WMoS4 (C2/m), sheet, 1 layer
functional: HSE06@PBE
CBM depth below vacuum: 3.6 eV

Cd4Se3Te (Pmm2), Al substitutional on Cd (Al(Cd)) (next to 4 Se), 25% Al substitution
functional: r2SCAN+D3(BJ)
calculated energy of the lowest unoccupied state relative to the highest occupied state: 0.000 eV